First-principles data

With r2SCAN+rVV10, we obtain for the reaction HfCp2Me2 → C12H15Hf* + H* (by C-H scission; HfCp2Me2 = bis(cyclopentadienyl)dimethylhafnium) at a full inhibitor layer of aniline (bound by aniline → C6H6N* + ½ H2; 1.9 per nm²), less one molecule per cell, on bare Ru(0001) (1.57 nm² cell) (remark: not checked against measurements) an ETS relative to the separated reactants of -1.04 eV, a surface reaction barrier starting from the adsorbed state of 0.58 eV, an ETS(inhibited) − ETS(uninhibited), each at its best site of 0.35 eV and a reaction energy with the products still adsorbed, referenced to the separated reactants of -2.13 eV.
Calculations on the reaction O-H* + Y(MeCp)3 → O-Y(MeCp)2* + MeCpH (Y(MeCp)3 = tris(methylcyclopentadienyl)yttrium) at a full inhibitor layer of (dimethylamino)trimethylsilane (bound by SiMe3(NMe2) + H* → SiC3H9* + C2H7N; 2.5 per nm²), less one molecule per cell, on amorphous HfO2 with 6.7 OH/nm² (in-plane cell area 1.19 nm²) with optB88-vdW//r2SCAN+rVV10 (remark: not checked against measurements; one patch of a glass that a learned potential made) yield an ETS relative to the separated reactants of -0.13 eV, a surface reaction barrier starting from the adsorbed state of 1.22 eV, an ETS(inhibited) − ETS(uninhibited), each at its best site of 1.00 eV, a reaction energy with the products still adsorbed, referenced to the separated reactants of -0.75 eV and a reaction energy from the separated reactants to the separated products of -1.13 eV.
Calculations on the reaction Hf(NMe2)4 → C8H23HfN4* + H* (by C-H scission; Hf(NMe2)4 = tetrakis(dimethylamido)hafnium) at a full inhibitor layer of dichlorodimethylsilane (bound by SiMe2Cl2 → SiC2H6* + 2 Cl*; 2.0 per nm²), less one molecule per cell, on bare W(110) surface (in-plane cell area 1.48 nm²) with rev-vdW-DF2//r2SCAN+rVV10 (remark: not checked against measurements) yield an ETS relative to the separated reactants of -0.48 eV, a surface reaction barrier starting from the adsorbed state of 0.38 eV, an ETS(inhibited) − ETS(uninhibited), each at its best site of 2.56 eV and a reaction energy with the products still adsorbed, referenced to the separated reactants of -0.71 eV.